At the r2SCAN level, Li4RuTcO6 (C2) shows a 1D u_rms(Li) at 0 K of 0.090 Å, a 1D u_rms(Ru) at 0 K of 0.030 Å, a 1D u_rms(Tc) at 0 K of 0.031 Å and a 1D u_rms(O) at 0 K of 0.053 Å.